First-principles data

revPBE+D3(BJ) predicts that the (0001) surface of hcp Au [P63/mmc] (12.2 Å film) has a work function of 5.12 eV. As measured, Au (Fm-3m) has a work function of 5.22 eV.
optB88-vdW predicts that ordered Cd0.5Zn0.5S0.25Se0.75 [#6] has a calculated widest gap near the Fermi level of 0.851 eV and a calculated gap between filled and empty levels of 0.851 eV.
r2SCAN+D3(BJ) gives a (11-20) slab of RbSrCO3F [#187] (13.2 Å slab) an ionization energy of 5.57 eV.
GGA-PBEsol predicts that ordered In0.5GaAl0.5AsN [#8] has a volume of 17.4 Å³ per atom.
PBE+D3(BJ) gives antifluorite Rb2Se [Fm-3m] a calculated band gap of 1.82 eV.
LDA predicts that a (11-20) slab of ordered Mg0.5Zn0.5O [#156] (6.5 Å slab) has a calculated band gap of 2.13 eV. In experiments on Mg0.5Zn0.5O (alloy), the band gap is 4.5 eV (film, metastable solid solution).
optB86b-vdW gives neutral Se on the Te site (site 5 of 5) in a sheet of Bi3Sb3Se4Te5 (30-atom host supercell) (remark: doubtful) an electron affinity of 4.67 eV.
SCAN predicts that ordered Zr0.25Hf0.75O2 [#47] has a calculated widest gap near the Fermi level of 4.145 eV and a calculated gap between filled and empty levels of 4.145 eV.
GGA-PBEsol gives a (0 1 0) slab of frohbergite (iron ditelluride) (9.2 Å slab) a calculated band gap of 0.00 eV. Experiment gives bulk FeTe2 (marcasite, Pnnm) a band gap of 0.92 eV (polycrystal, thermal gap, from data above 600 K).
rev-vdW-DF2 gives a sheet of SnSb2Te4 [R-3m] (2 layers) an electron affinity of 4.52 eV.
PET-OMAD-S (machine-learned potential) predicts that Ta5NbC3N3 [Amm2] has a bulk modulus of 280 GPa.
GGA-PBEsol predicts that Sn incorporated on the Si sublattice in SiAl7 [#123] (1/8 substitution) has a substitution energy of 0.47 eV.
MS2 predicts that the (100) surface of NbAs2 [C2/m] (8.1 Å film) has a work function of 4.57 eV.
HSEsol predicts that a 2D sheet of Bi4Sb2Te4S5 has an electron affinity of 4.78 eV.
GGA-PBEsol gives TiCrN2 [#123] a formation energy of -1.26 eV per atom.
GGA-PBEsol gives B incorporated on the Si sublattice (site 3 of 6) in ordered Si0.5Ge0.5 [#1] (1/12 substitution) (remark: doubtful: it includes the strain energy of another functional's geometry) a substitution energy of 0.85 eV.
GGA-PBE predicts that the (11-20) surface of VSe [P63/mmc] (3.6 Å film) (remark: not the ground state) has a calculated band gap of 0.00 eV.
RPBE predicts that a neutral missing P atom (next to 1 Al, 1 Ga and 2 In) in InGaAlP3 [#8] (36-atom host supercell) (remark: doubtful) has a net spin moment of the cell of 0.444 μB and a largest spin moment on one atom of 0.063 μB.
HSE06@PBE gives antimony selenide (Sb2Se3) [#62] (remark: doubtful: the k-points may have missed a band edge, or a crossing of bands) a calculated widest gap near the Fermi level of 1.295 eV and a calculated gap between filled and empty levels of 1.295 eV. Experiment gives it a band gap of 1.2 eV (300 K).
GGA-PBEsol gives ordered Mg0.25Cd0.5Zn0.25S [#8] a lattice constant a of 14.83 Å, a lattice constant b of 4.002 Å, a lattice constant c of 6.949 Å, a density of 4.034 g/cm³, a mean distance to the nearest neighbour of 2.405 Å and a β of the conventional cell of 117.9 °.
LDA predicts that Co incorporated on the B sublattice in BAl3N4 [#215] (1/4 substitution) has a calculated widest gap near the Fermi level of 1.696 eV and a calculated gap between filled and empty levels of 0.000 eV.
MACE-MPA-0+D3(BJ) (machine-learned potential) predicts that HfSnO4 [#31] has a shear modulus (Hill average) of 94.15 GPa, a Young's modulus (Hill average) of 244.1 GPa, a Poisson's ratio (Hill average) of 0.297, a longitudinal speed of sound in a polycrystal of 6.373 km/s, a transverse speed of sound in a polycrystal of 3.427 km/s and an elastic Debye temperature of 491.2 K.
PBE0@PBE predicts that a sheet of HfZrS4 [C2/m] (2 layers) has an electron affinity of 4.59 eV.
MACE-MPA-0 (machine-learned potential) gives a neutral missing N atom (site 2 of 3) in Zr6CN3 [#146] (vs. pure elements, 30 atoms/cell) a formation energy of 3.76 eV.
GGA-PBEsol gives NbTiO4 [#123] a volume of 9.6 Å³ per atom.
GGA-PBE predicts that a neutral N interstitial in YSc2N3 [P-3m1] (24-atom cell, from the pure elements) (remark: doubtful: it includes the strain energy of another functional's geometry) has a formation energy of 3.65 eV.
GGA-PBEsol predicts that a neutral missing Te atom in ordered ZnS0.5Te0.5 [#160] (28-atom host supercell) has a mean outward shift of the defect site's first shell of neighbours of -0.392 Å and a largest shift of a host atom of 0.758 Å.
LDA gives a (0001) slab of Fe3Ge [#194] (4.0 Å slab) a work function of 5.09 eV.
r²SCAN gives a (1 0 0) slab of Ta5NbC6 [#12] (4.7 Å slab) a density of states within about 0.2 eV of the Fermi level of 0.606 states/eV per atom.
GGA-PBEsol gives a neutral W vacancy in tetragonal WSi2 [I4/mmm] (27-atom cell, Si-rich) a formation energy of 2.05 eV.
SevenNet-l3i5 (machine-learned potential) predicts that LiCrPBr [#156] (remark: without LO-TO splitting) has a highest zone-center phonon of 366 cm⁻¹.
PET-MAD-S 1.6 (machine-learned potential) gives a neutral S-on-Sn antisite in Cu2ZnSnS4 [I-4] (32-atom cell, from the pure elements) a formation energy of 3.16 eV.